First-principles data

r²SCAN+rVV10 predicts that monoclinic RuMnCl6 (space group C2/c, #15) has a volume per atom of 22.7 Å³ per atom. r²SCAN+U predicts that MgCo2V2O8 (space group C2/m) has a volumetric mass density of 4.32 g/cc and an energy above the lowest-energy combination of other phases of 17 meV atom⁻¹. r²SCAN+rVV10 predicts that tetragonal Cu4KSb2Se2 (space group P4/mmm, #123) has a volumetric mass density of 6.21 g/cc, an energy above the lowest-energy combination of other phases of 229 meV atom⁻¹, a cohesive energy of the solid of 3.29 eV per atom and a density of states at the Fermi energy of 0.32 per eV per atom. r²SCAN gives tetragonal Mn2Pb5Na4Te9 (space group I4/mmm, #139) a theoretical smallest direct gap of 1.30 eV. r²SCAN predicts that Co3O4 (space group Imma) has a net magnetization of 0.00 μB per atom. HSE gives La2Hf5O13 (space group P1) a theoretical Eg of 5.54 eV. PBEsol, at 300 K with vibrations predicts that orthorhombic CrV2BC2 (space group Cmcm, #63) has a mean atomic volume at T = 300 K from the PBEsol functional with lattice vibrations of 8.66 Å³ per atom. r²SCAN gives tetragonal Be4MgO5 (space group I-4, #82) a formation enthalpy of -2.88 eV per atom. GGA-PBE predicts that cubic GdP (space group Fm-3m, #225) has a formation enthalpy of -1.63 eV per atom. r²SCAN gives orthorhombic KP5 (space group Imm2, #44) a formation enthalpy of -0.20 eV per atom. r²SCAN+U predicts that triclinic MnO (space group P1, #1) has a theoretical Eg of 0.24 eV. When MnO (Fm-3m) is measured, the band gap is 3.6 eV (298 K). r²SCAN+U predicts that TbMnWO6 (space group P21) has a volumetric mass density of 7.44 g/cc and an energy above the lowest-energy combination of other phases of 52 meV atom⁻¹.